The reaction O-SiH(NMe2)2* + H2O → O-Si(NMe2)2(OH)* + H2 (co-reactant's ligand exchange; following O-H* + SiH(NMe2)3 → O-SiH(NMe2)2* + HNMe2; the grafted Si is bonded to one O of the surface) on OH-terminated α-cristobalite SiO2(101) with 4.9 OH nm⁻² as single silanols (1.63 nm² cell) was studied in r2SCAN+rVV10 (remark: charges from the smooth valence density), where its net Bader charge of the reacting Si at the TS equals 3.12 e.